Calculated properties

## amorphous HfO$_{2}$ film surface with an areal OH density of 6.7/nm², H2O adsorbed on a full inhibitor layer of CF3COOH (bound by CF3COOH + OH* → C2O2F3* + H2O; 4.2 per nm²), 1.19 nm² of surface per supercell
r2SCAN+rVV10 results
remark: one patch of a glass that a learned potential made
change in the surface-normal dipole moment per cell on adsorption, positive if its positive end is on the vacuum side: -0.07 e Å
zero-point energy correction to the adsorption energy: 0.11 eV

## amorphous Si$_{2}$N$_{2}$O surface terminated with 1.7 NH$_{2}$, 3.4 OH and 3.4 NH groups per nm², HfCl4 adsorbed, 1.18 nm² of surface per supercell
r2SCAN+rVV10 results
remark: includes a surface proton's move; one patch of a glass that a learned potential made; the slab has a lower form
change in the surface-normal dipole moment per cell on adsorption, positive if its positive end is on the vacuum side: -0.82 e Å
zero-point energy correction to the adsorption energy: 0.09 eV
adsorption entropy ΔS$_{ads}$ at 250 °C and 1 bar, harmonic approximation: -190 J/(mol K)

## methylated amorphous SiO$_{2}$ with 2.8 Si-CH$_{3}$/nm² and 1.4 OH/nm² (model of SiOCH), diethyl disulfide adsorbed, 1.45 nm² of surface per supercell
r2SCAN+rVV10 results
remark: one patch of a glass that a learned potential made; the slab may have a lower form
change in the surface-normal dipole moment per cell on adsorption, positive if its positive end is on the vacuum side: 0.12 e Å
zero-point energy correction to the adsorption energy: 0.03 eV
adsorption entropy ΔS$_{ads}$ at 250 °C and 1 bar, harmonic approximation: -171 J/(mol K)

## OH/NH-covered β-Si$_{3}$N$_{4}$(0001), with 6.0 OH nm⁻² and 6.0 NH nm⁻², tetrakis(tert-butoxo)hafnium adsorbed, 1.50 nm² of surface per supercell
r2SCAN+rVV10 results
remark: the slab has a lower form
change in the surface-normal dipole moment per cell on adsorption, positive if its positive end is on the vacuum side: 1.21 e Å
zero-point energy correction to the adsorption energy: 0.06 eV
adsorption entropy ΔS$_{ads}$ at 250 °C and 1 bar, harmonic approximation: -259 J/(mol K)

## bare W(110), phenol adsorbed, 1.13 nm² cell
r2SCAN+rVV10 results
change in the surface-normal dipole moment per cell on adsorption, positive if its positive end is on the vacuum side: 0.63 e Å
work function change upon adsorption: -1.02 eV
zero-point energy correction to the adsorption energy: -0.11 eV
adsorption entropy ΔS$_{ads}$ at 250 °C and 1 bar, harmonic approximation: -207 J/(mol K)

## bare (100) face of TiN, (cyclopentadienyl)trimethoxohafnium adsorbed, 1.16 nm² of surface per supercell
r2SCAN+rVV10 results
remark: crowded by its periodic images
change in the surface-normal dipole moment per cell on adsorption, positive if its positive end is on the vacuum side: 0.11 e Å
work function change upon adsorption: -0.19 eV
zero-point energy correction to the adsorption energy: 0.07 eV
adsorption entropy ΔS$_{ads}$ at 250 °C and 1 bar, harmonic approximation: -287 J/(mol K)

## amorphous Ta$_{2}$O$_{5}$ film surface with an areal OH density of 4.7/nm², dimethylbis(methylcyclopentadienyl)hafnium adsorbed, 1.27 nm² of surface per supercell
r2SCAN+rVV10 results
remark: one patch of a glass that a learned potential made; the slab has a lower form
change in the surface-normal dipole moment per cell on adsorption, positive if its positive end is on the vacuum side: 0.16 e Å
zero-point energy correction to the adsorption energy: 0.07 eV
adsorption entropy ΔS$_{ads}$ at 250 °C and 1 bar, harmonic approximation: -201 J/(mol K)

## clean (001) surface of C54-TiSi$_{2}$, aniline adsorbed, 1.57 nm² of surface per supercell
r2SCAN+rVV10 results
remark: includes a rearrangement of the surface; the slab has a lower form
change in the surface-normal dipole moment per cell on adsorption, positive if its positive end is on the vacuum side: 0.41 e Å
work function change upon adsorption: -0.49 eV
zero-point energy correction to the adsorption energy: 0.05 eV
adsorption entropy ΔS$_{ads}$ at 250 °C and 1 bar, harmonic approximation: -185 J/(mol K)

## monoclinic ZrO$_{2}$(-111), hydroxylated (4.5 bridging OH per nm²), H2 adsorbed on a full inhibitor layer of butylphosphonic acid (bound by BuPO3H2 + OH* → PC4H10O3* + H2O; 4.5 per nm²), 1.33 nm² of surface per supercell
r2SCAN+rVV10 results
remark: the reference surface relaxed to a lower form
change in the surface-normal dipole moment per cell on adsorption, positive if its positive end is on the vacuum side: 0.01 e Å
zero-point energy correction to the adsorption energy: 0.03 eV
adsorption entropy ΔS$_{ads}$ at 250 °C and 1 bar, harmonic approximation: -50 J/(mol K)

## Mo(110)-(2×1)-O (0.5 ML, threefold hollow sites), H2 adsorbed, 1.12 nm² of surface per supercell
r2SCAN+rVV10 results
change in the surface-normal dipole moment per cell on adsorption, positive if its positive end is on the vacuum side: 0.05 e Å
work function change upon adsorption: -0.09 eV
zero-point energy correction to the adsorption energy: 0.11 eV
adsorption entropy ΔS$_{ads}$ at 250 °C and 1 bar, harmonic approximation: -119 J/(mol K)

## amorphous Al$_{2}$O$_{3}$ film surface with an areal OH density of 7.2/nm², diethylzinc adsorbed, 1.11 nm² of surface per supercell
r2SCAN+rVV10 results
remark: one patch of a glass that a learned potential made; the slab has a lower form
change in the surface-normal dipole moment per cell on adsorption, positive if its positive end is on the vacuum side: -0.11 e Å
zero-point energy correction to the adsorption energy: 0.02 eV
adsorption entropy ΔS$_{ads}$ at 250 °C and 1 bar, harmonic approximation: -176 J/(mol K)

## Si(100)-(2×1), with one Cl on each dimer atom, GeCl4 adsorbed, 1.18 nm² cell
r2SCAN+rVV10 results
change in the surface-normal dipole moment per cell on adsorption, positive if its positive end is on the vacuum side: -0.03 e Å
zero-point energy correction to the adsorption energy: 0.01 eV
adsorption entropy ΔS$_{ads}$ at 250 °C and 1 bar, harmonic approximation: -149 J/(mol K)

## bare Si0.5Ge0.5(100), with buckled dimers (p(2×2)), Ge2H6 adsorbed, 1.22 nm² cell
r2SCAN+rVV10 results
remark: one random arrangement of the alloy
change in the surface-normal dipole moment per cell on adsorption, positive if its positive end is on the vacuum side: 0.38 e Å
zero-point energy correction to the adsorption energy: 0.01 eV
adsorption entropy ΔS$_{ads}$ at 250 °C and 1 bar, harmonic approximation: -154 J/(mol K)